Simulation summary

compound  space group  system  theory  remark  result  measured
Ti3V  Cmcm  -  HSE06  -  calculated band gap 0.00 eV  -
tetragonal Fe7Ga  #139  (110)-plane biaxial strain: +3%, cell clamped out of plane  HSE06  -  density of states within about 0.2 eV of the Fermi level 0.377 states/eV per atom; spin polarisation near the Fermi level -36.32 %; largest spin moment on one atom 3.175 μB; energy relative to the unstrained cell 13.60 meV/atom; mean in-plane stress, positive in tension 5.155 GPa  -
rhombohedral Hf2CS  #160  -  LDA  doubtful  Drude plasma energy (along c) 1.282 eV; resistivity times mean free path, ρλ (along c) 132.0 10⁻¹⁶ Ω m²  -
Ra2YSbO6  Fm-3m  -  PBEsol  doubtful  hole mass (harmonic mean over directions) 1.456 m_e  -
triclinic ZnIn3AsTe4  #1  -  PBEsol  -  formation energy -0.29 eV per atom  -
monoclinic NaSr2AcTe2Se2  #10  -  LAK  -  volume 34.9 Å³ per atom  -
Fr2Mn2BrCl5  Amm2  +2.4% uniaxial strain along [100]  AM05+U  not the ground state  largest spin moment on one atom 4.616 μB  -
tetragonal SnTiGe2Te2  #99  -  rev-vdW-DF2  -  volume 22.8 Å³ per atom  -
orthorhombic AgCu2In  #40  -  PBEsol  -  resistivity at 300 K 6.4 μΩ cm  -
trigonal TiPtS4  #164  keeping the TiPtSe4 lattice  rVV10  without LO-TO splitting  highest zone-center phonon frequency 301 cm⁻¹  -
orthorhombic AlVO4  #63  -  LDA  -  hole mass (harmonic mean over directions) 1.825 m_e  -
ilmenite LiNbO3  -  (0001)-plane biaxial strain: +1%, cell clamped out of plane  HSE06  -  calculated smallest direct gap 5.477 eV  unstrained LiNbO3 (R3c): smallest direct gap 3.9 eV (single crystal, 298 K, direct transition)